Simulation summary

Y₃Sc₃C₂ (C2, monoclinic); TM (remark: doubtful: it includes the strain energy of another functional's geometry); formation energy: -0.25 eV/atom
HfBi (P6₃/mmc, hexagonal); LAK; formation energy: 0.14 eV/atom
Fe2AsCl (R3m); SCAN (remark: doubtful: it includes the strain energy of another functional's geometry); formation energy: 0.05 eV/atom
Sr₃Ag₂Zn₂As₄ (P3̄m1, trigonal); r²SCAN; formation energy: -0.85 eV/atom
Ge₄SeTe₃ (Pm, monoclinic); HSE06; formation energy: -0.08 eV/atom
Hf₆Al₂O (P3̄m1, trigonal); r²SCAN; formation energy: -0.83 eV/atom
Mn₂Fe₃Sn₃ (Pmmm, orthorhombic); GGA-PBEsol; formation energy: 0.18 eV/atom
Hf₄Ga₂S (C2/m, monoclinic); r²SCAN; formation energy: -0.81 eV/atom